Calculated properties

At the ωB97X-D3(BJ) level, the gas-phase complex formed between NbBr$_{5}$ and (CH$_{3}$)$_{3}$CNH$_{2}$ before protolysis releases HBr and leaves Nb((CH$_{3}$)$_{3}$CNH)Br$_{4}$ (total electron spin 0) shows a Nb-Br internuclear distance for the bond broken in going from reactants to products of 2.50 Å, a bond order (Mayer) of the Nb–Br bond broken on going from reactants to products of 1.11, a H-N internuclear distance for the bond broken in going from reactants to products of 1.02 Å, a bond order (Mayer) of the H–N bond broken on going from reactants to products of 0.95, a r_Nb–N (bond formed during the reaction) of 2.37 Å and a Nb-N MBO (bond formed on reaction) of 0.41. According to ωB97X-D3(BJ), the metathesis reaction NbBr$_{5}$ + BCl$_{3}$ → NbBr$_{4}$Cl + BBrCl$_{2}$ in the gas phase has a distance between the Nb and Br atoms of the reacting bond in the first reactant of 2.45 Å, a Mayer bond order in reactant 1 of the Nb–Br bond involved in the reaction of 1.16, a net charge on the Nb atom in reactant 1 by Hirshfeld partitioning of 0.61 e, a d(B–Cl) of the reacting bond in the second reactant of 1.74 Å, a Mayer bond order of the reacting B-Cl bond in the second reactant of 1.33 and a Hirshfeld charge of the boron atom in the second reactant of 0.16 e.